DFT results

Q: What does PBE+rVV10L give for trigonal Hg$_{6}$S$_{5}$Se (space group P3m1, no. 156)?
A: The calculated bandgap energy is 0.00 eV.

Task: estimate the HSE06@PBE result for trigonal CdPbSe$_{2}$ (space group P3m1, no. 156).
Answer: calculated bandgap energy 1.54 eV

Task: estimate the HSE06 result for rock salt ScN (space group Fm$\bar{3}$m, no. 225) (+2% biaxial strain parallel to (001), zero out-of-plane strain).
Answer: calculated bandgap energy 0.94 eV
In experiments on unstrained ScN (Fm-3m), the band gap is 0.9 eV.

Q: What does WC give for cubic AlTi$_{3}$B (space group Pm$\bar{3}$m, no. 221) (-3.6% strain along the [110] axis, no transverse cell relaxation)?
A: The calculated bandgap energy is 0.00 eV.

Q: What does PBEsol give for a freestanding sheet of MoWS$_{4}$?
A: The calculated bandgap energy is 1.71 eV.

Q: What does PBE give for Na6CS (space group P-6m2) (on the lattice of Na6CSe)?
A: The calculated bandgap energy is 0.00 eV.

Task: estimate the HSE06@PBE result for cinnabar HgTe (space group P3$_{1}$21, no. 152).
Answer: calculated bandgap energy 1.11 eV
Experimentally, HgTe (F-43m) has a band gap of 0.0 eV (300 K).

Q: What does GFN1-xTB (tight binding) give for orthorhombic Ag$_{5}$Cl$_{3}$I$_{2}$ (space group Immm, no. 71) (+2% equibiaxial strain in (001))?
A: The calculated bandgap energy is 1.49 eV.